Simulation summary

Formula, Symmetry, Case, Functional, Remark, Result
tetragonal Cu₉ZnGa₂, P4/mmm, "neutral Cu on the Ga site (Cu(Ga)), 48-site supercell", r²SCAN+rVV10, -, density of states within about 0.4 eV of the Fermi energy 0.282 states/eV per atom
TiB, Pnma, "Br substituting for B, 1 in 16", PBEsol, -, density of states within about 0.4 eV of the Fermi energy 0.491 states/eV per atom
CaYZn10, Pmmm, "Hg substituting for Zn (site 2 of 5), 1 in 20", LDA, -, density of states within about 0.4 eV of the Fermi energy 0.326 states/eV per atom
trigonal niobium monosulfide (NbS), P3m1, "Bi substituting for Nb (Bi(Nb)), 1 out of 18", r²SCAN+SOC, -, density of states within about 0.4 eV of the Fermi energy 0.609 states/eV per atom
L12 Ni₃Fe, -, "Mo substituting for Fe (Mo(Fe)), doped with 25% molybdenum", HSE06, -, density of states within about 0.4 eV of the Fermi energy 0.202 states/eV per atom; near-EF spin polarization 13.18 %; total spin moment ms of the cell 22.43 μB; maximum local spin moment 3.551 μB
tetragonal La₂Pd₃InSi₄, P-4m2, "Ag substituting for Pd (Ag(Pd)) (5-fold site), 1 out of 12", r²SCAN, -, density of states within about 0.4 eV of the Fermi energy 0.316 states/eV per atom
Al2W5, R-3m, -, r²SCAN, -, density of states within about 0.4 eV of the Fermi energy 0.670 states/eV per atom
tetragonal HfZrInAl, P4mm, "neutral Hf self-interstitial (Hfᵢ), 32-site supercell", HISS, -, density of states within about 0.4 eV of the Fermi energy 0.460 states/eV per atom
trigonal Pd₁₃Al₉, P-3m1, "Pt substituting for Pd (Pt(Pd)) (site 1 of 4), 1 out of 26", HISS, -, density of states within about 0.4 eV of the Fermi energy 0.221 states/eV per atom
purple gold (AuAl₂), -, "Sn substituting for Au (Sn(Au)), 1 out of 16", MVS, doubtful, density of states within about 0.4 eV of the Fermi energy 0.277 states/eV per atom
rhombohedral strontium disilicide (SrSi₂), R-3m, "neutral Si vacancy (V(Si)) (site 1 of 2), 24-site supercell", rev-vdW-DF2, -, density of states within about 0.4 eV of the Fermi energy 0.257 states/eV per atom
orthorhombic Sc₅Rh₂Au, Fmmm, "neutral Au self-interstitial (Auᵢ), 32-site supercell", PBEsol, -, density of states within about 0.4 eV of the Fermi energy 0.902 states/eV per atom